First-principles data

Compound; Case; Theory; Remark; Result
amorphous HfO2 with 6.7 OH/nm²; "reaction O-[C3H9Si]* + Y(MeCp)3 → O-Y(MeCp)2* + [C3H9Si]MeCp (Y(MeCp)3 = tris(methylcyclopentadienyl)yttrium) at a full inhibitor layer of (dimethylamino)trimethylsilane (bound by SiMe3(NMe2) + H* → SiC3H9* + C2H7N; 2.5 per nm²), 1.19 nm² of surface per supercell"; optB88-vdW//r2SCAN+rVV10; "not checked against measurements; from a constrained structure, not a true saddle; one patch of a glass that a learned potential made"; "transition-state energy relative to the separated reactants 2.55 eV; activation barrier from the adsorbed state 3.76 eV"
(0001) face of ruthenium with atomic oxygen adsorbed in one of every four hcp hollows (2×2 periodicity); "reaction HfCl4 → HfCl3* + Cl* at a full inhibitor layer of (dimethylamino)trimethylsilane (bound by SiMe3(NMe2) → SiC3H9* + C2H6N*; 1.1 per nm²), 1.76 nm² supercell, gas pressure 10 Pa"; transition-state theory on optB88-vdW//r2SCAN+rVV10; "not checked against measurements; the product can fall back, so it assumes a further step that takes 1 s; with estimated vibrations"; "base-10 logarithm of the per-site net rate in s⁻¹ at 150 °C, assuming no competing reactions -3.4; base-10 logarithm of the per-site net rate in s⁻¹ at 250 °C, assuming no competing reactions -2.7; base-10 logarithm of the per-site net rate in s⁻¹ at 350 °C, assuming no competing reactions -2.2"
dehydrated surface of amorphous SiO2 bearing strained, exposed Si centers and 1.4 free OH groups per square nanometer; "reaction HfCl4 → HfCl3* + Cl* at a full inhibitor layer of (dimethylamino)trimethylsilane (bound by SiMe3(NMe2) → SiC3H9* + C2H6N*; 0.7 per nm²), 1.45 nm² supercell, gas pressure 10 Pa"; transition-state theory on optB88-vdW//r2SCAN+rVV10; "not checked against measurements; one patch of a glass that a learned potential made; the product can fall back, so it assumes a further step that takes 1 s; the slab has a lower form; with estimated vibrations"; "base-10 logarithm of the per-site net rate in s⁻¹ at 150 °C, assuming no competing reactions 0.6; base-10 logarithm of the per-site net rate in s⁻¹ at 250 °C, assuming no competing reactions -0.9; base-10 logarithm of the per-site net rate in s⁻¹ at 350 °C, assuming no competing reactions -2.7"
disordered RuO2 layer on Ru(0001), with 3.8 OH per nm² (a model of ruthenium's native oxide); reaction Ru(chd)(CO)3 → Ru(chd)(CO)2* + CO (Ru(chd)(CO)3 = tricarbonyl(1,3-cyclohexadiene)ruthenium), 1.57 nm² cell, gas at 10 Pa; transition-state theory on r2SCAN+rVV10; "this method missed its lab check on sticking probabilities; a lower, reacted state exists; a structure isn't fully relaxed; one patch of a glass that a learned potential made; other bonds change too; with estimated vibrations"; "kB T² d ln k/dT for the reaction from the adsorbed state at 250 °C 0.63 eV; log10 of the prefactor of the reaction from the adsorbed state in s⁻¹ at 250 °C 11.9; log10 k_fwd (k_fwd in s⁻¹, adsorbed reactant) at 250 °C 5.8; lg(k_rev/s⁻¹), T = 250 °C 11.2; decadic logarithm of the reaction probability per incident molecule at 250 °C -3.0"
Mo (110), bare; "reaction C2H5O* → C2H4O + H* at a full inhibitor layer of ethanol (bound by EtOH → C2H5O* + ½ H2; 5.9 per nm²), 1.54 nm² of surface per supercell"; r2SCAN+rVV10; this method missed its lab check on layers' densities and losses; "greatest barrier out of a local minimum on the reaction path 0.73 eV; desorption energy E_des of the gas-phase product 1.76 eV"
clean distorted cubic-phase TaN(100); "reaction Hf(NEtMe)4 → C12H31HfN4* + H* (by C-H scission, on the surface's metal atoms; Hf(NEtMe)4 = tetrakis(ethylmethylamido)hafnium), 1.54 nm² supercell, gas pressure 10 Pa"; transition-state theory on rev-vdW-DF2//r2SCAN+rVV10; "this method missed its lab check on sticking probabilities; a structure isn't fully relaxed; its electronic state is in doubt; the ideal slab's distortion is peculiar to this cell; with estimated vibrations"; "kB T² d ln k/dT for the reaction from the adsorbed state at 250 °C 0.96 eV; log10 k_fwd (k_fwd in s⁻¹, adsorbed reactant) at 250 °C 3.8; lg(k_rev/s⁻¹), T = 250 °C -3.8; decadic logarithm of the reaction probability per incident molecule at 250 °C 0.0"
amorphous Ta2O5 surface with an OH density of 4.7 nm⁻² and chemisorbed O-Mo(PhEt)(PhEt·H)* formed when Mo(PhEt)2 reacts at O-H* with H transferred to one ethylbenzene ligand; reaction Mo(PhEt)(PhEt·H)* + H2 → MoH(PhEt)* + PhEt·H2, 1.27 nm² of surface per supercell; rev-vdW-DF2//r2SCAN+rVV10; "not checked against measurements; a lower path may exist; a structure isn't fully relaxed; includes a rearrangement of the surface; one patch of a glass that a learned potential made; the precursor's own reaction is doubtful; the reference surface isn't in its lowest form; the saddle may be that of another motion; the slab has a lower form; the surface rearranged as it relaxed"; activation barrier from the adsorbed state 1.04 eV
Cu (111), bare; "reaction [C6H6N]* + HfCp2Me2 → Me* + [C6H6N]Hf(C5H5)2Me (HfCp2Me2 = bis(cyclopentadienyl)dimethylhafnium) at a full inhibitor layer of aniline (bound by aniline → C6H6N* + ½ H2; 5.4 per nm²), 1.48 nm² of surface per supercell"; rev-vdW-DF2//r2SCAN+rVV10; "not checked against measurements; a higher saddle may lie on the way; a surface atom is drawn up, over an unknown barrier; an inhibitor lifts off the surface, over an unknown barrier; includes a rearrangement of the surface; the top may be a constrained point on the way into the layer"; transition-state energy relative to the separated reactants 1.22 eV
W(110) surface covered by half a monolayer of oxygen on triply coordinated sites in a (2×1) pattern; "tetrakis(dimethylamido)hafnium adsorbed on a full inhibitor layer of (dimethylamino)trimethylsilane (bound by SiMe3(NMe2) → SiC3H9* + C2H6N*; 1.2 per nm²), 1.70 nm² of surface per supercell"; r2SCAN+rVV10; -; "nearest-neighbour distance from the molecule's Hf to inhibitor H 3.11 angstrom; vertical distance of the precursor's Hf above the undisturbed layer's highest heavy atom 2.4 angstrom; Bader net charge of the adsorbate 0.01 e"
amorphous TiO2 (4.1 OH/nm²) after O-H* + RuCpEt(CO)2 → O-Ru(C5H5)(CO)2* + C2H6; reaction Ru(C5H5)(CO)2* + H2 → RuH(C5H5)(CO)2* + H* (with that H on an atom that held the fragment), 1.46 nm² supercell, gas pressure 10 Pa; transition-state theory on ωB97M-V//r2SCAN+rVV10; "not checked against measurements; a by-product's leaving isn't counted; a product has no bond to the surface, and might desorb; one patch of a glass that a learned potential made; other bonds change too; the product can fall back, so it assumes a further step that takes 1 s"; "base-10 logarithm of the per-site net rate in s⁻¹ at 150 °C, assuming no competing reactions -10.8; base-10 logarithm of the per-site net rate in s⁻¹ at 250 °C, assuming no competing reactions -8.0; base-10 logarithm of the per-site net rate in s⁻¹ at 350 °C, assuming no competing reactions -6.3; base-10 logarithm of the per-site net rate in s⁻¹ at 450 °C, assuming no competing reactions -6.2"
OH/H-terminated Si(100)-(2×1) (one of each per dimer, all OH on the same side of the dimer row); reaction O-H* + Ru(tmm)(CO)3 → O-Ru(CO)3(tmm·H)* (Ru(tmm)(CO)3 = tricarbonyl(trimethylenemethane)ruthenium), 1.18 nm² supercell, gas pressure 10 Pa; transition-state theory on optB88-vdW//r2SCAN+rVV10; r2SCAN+rVV10 missed its lab check on sticking probabilities; "kB T² d ln k/dT for the reaction from the adsorbed state at 250 °C 0.90 eV; log10 k_fwd (k_fwd in s⁻¹, adsorbed reactant) at 250 °C 3.6; lg(k_rev/s⁻¹), T = 250 °C 3.8; lg(rf / s⁻¹) per site, reverse reaction excluded, T = 250 °C -4.1"
hydroxylated rutile SnO2(110) (4.7 terminal and 4.7 bridging OH per nm²); "reaction C3H9OSi* + H* → C3H10OSi at a full inhibitor layer of (dimethylamino)trimethylsilane (bound by SiMe3(NMe2) + H* → SiC3H9* + C2H7N; 2.3 per nm²), 1.29 nm² of surface per supercell"; transition-state theory on r2SCAN+rVV10; "this method missed its lab check on layers' densities and losses; sensitive to the slab's thickness"; "Ea,des of the gaseous product at 250 °C (Arrhenius) 2.10 eV; lg(A/s⁻¹), desorption of the gaseous product, T = 250 °C 18.8; log10 of the first-order rate constant for desorption of the gaseous product in s⁻¹ at 250 °C -1.4"
OH-functionalized 4H-SiC(0001) with one group on each top-layer Si atom; reaction O-H* + Hf(MeCp)2Me(OMe) → O-Hf(MeCp)2(OMe)* + CH4 (Hf(MeCp)2Me(OMe) = methoxo(methyl)bis(methylcyclopentadienyl)hafnium), 0.98 nm² supercell, gas pressure 10 Pa; transition-state theory on rev-vdW-DF2//r2SCAN+rVV10; "not checked against measurements; on the hexagonally stacked one of this polytype's two terraces"; "Ea,des of the gaseous product at 250 °C (Arrhenius) 0.06 eV; log10 of the first-order rate constant for desorption of the gaseous product in s⁻¹ at 250 °C 12.8"
native oxide of molybdenum, modeled as amorphous MoO3 with 4.1 OH per nm²; "reaction [C2H5O]* + HfCl4 → Cl* + [C2H5O]HfCl3 at a full inhibitor layer of ethanol (bound by EtOH + OH* → C2H5O* + H2O; 3.4 per nm²), 1.46 nm² supercell, gas pressure 10 Pa"; transition-state theory on optB88-vdW//r2SCAN+rVV10; "not checked against measurements; from a constrained structure, not a true saddle; one patch of a glass that a learned potential made; with estimated vibrations"; "base-10 logarithm of the per-site net rate in s⁻¹ at 150 °C, assuming no competing reactions -2.0; base-10 logarithm of the per-site net rate in s⁻¹ at 250 °C, assuming no competing reactions 2.0; base-10 logarithm of the per-site net rate in s⁻¹ at 350 °C, assuming no competing reactions 3.7"
bare Pt(111); "reaction C6H17N2Si* + H2O → SiMe2(NMe2)2 + OH* at a full inhibitor layer of bis(dimethylamino)dimethylsilane (bound by SiMe2(NMe2)2 → SiC6H17N2* + ½ H2; 1.2 per nm²), 1.67 nm² cell, gas at 10 Pa"; transition-state theory on r2SCAN+rVV10; "this method missed its lab check on layers' densities and losses; the loss may only thin the layer"; "base-10 logarithm of the per-site net rate in s⁻¹ at 150 °C, assuming no competing reactions -13.6; base-10 logarithm of the per-site net rate in s⁻¹ at 250 °C, assuming no competing reactions -9.5; base-10 logarithm of the per-site net rate in s⁻¹ at 350 °C, assuming no competing reactions -7.6; base-10 logarithm of the per-site net rate in s⁻¹ at 450 °C, assuming no competing reactions -6.3"
clean (100) surface of TiN; "(1,3-cyclohexadiene)(p-cymene)ruthenium adsorbed on a full inhibitor layer of bis(dimethylamino)dimethylsilane (bound by SiMe2(NMe2)2 → SiC4H12N* + C2H6N*; 1.1 per nm²), 1.78 nm² supercell, gas pressure 10 Pa"; transition-state theory on r2SCAN+rVV10; "not checked against measurements; with estimated vibrations"; log10 of the fractional coverage of physisorbed or chemisorbed intact molecules in equilibrium with the gas at 250 °C, not counting reactions -7.8